α-cristobalite SiO$_2$(101) terminated by 4.9 non-geminal single silanol groups per nm², reaction O-Mg(C5H5)* + H2O + H2O → O-Mg(OH)* + CpH + H2O (co-reactant's ligand exchange; following O-H* + MgCp2 → O-Mg(C5H5)* + CpH; the grafted Mg is bonded to one O and one OH of the surface), 1.63 nm² supercell | ωB97M-V//r2SCAN+rVV10 with a CCSD(T) cluster correction (remark: r2SCAN+rVV10 missed its lab check on barriers) | activation barrier (from the adsorbed state): 1.42 eV | transition-state energy (relative to the separated reactants): -0.44 eV | reverse barrier (from the adsorbed products): 1.16 eV | overall barrier (largest rise from any state to a later one, desorption included): 1.75 eV
Si(111) with a monolayer of hydrogen (one H bound to each top Si), reaction Si-H* + GaMe3 → Si-GaMe2* + CH4 (ligand exchange on a hydrogen-ended surface), cell area 1.15 nm² | HSE06-D3(BJ)//r2SCAN+rVV10 with a CCSD(T) cluster correction (remark: not checked against measurements) | activation barrier (from the adsorbed state): 1.40 eV | transition-state energy (relative to the separated reactants): 0.93 eV | reverse barrier (from the adsorbed products): 2.03 eV | overall barrier (largest rise from any state to a later one, desorption included): 1.40 eV